First-principles data

Calculations on the short-circuited Mo(110)/Pca2_1-Hf0.5Zr0.5O2(001)/Mo(110) heterostructure (8 cation planes thick, ordered alloy, bcc Mo strained to fit the film, abrupt single-domain model, polarization counted from cubic fluorite, with 1 O removed for each outermost cation at its top interface, polarized away from the top interface) with r²SCAN+rVV10 (remark: not checked against measurements) yield a Pz(film center)/Pz(bulk) of 104 %. Calculations on the reaction Sc* + F* + Zn(C2H5)2(g) → Sc(C2H5)* + ZnF(C2H5)(g) at a top Sc atom (originally bonded to 5 F) on five-coordinate site of ScF3(100) (simulation cell with a 1.62 nm² cross-section parallel to the surface) with RPBE//r²SCAN+rVV10 (remark: not checked against measurements) yield a reaction energy of ligand uptake of 2.00 eV.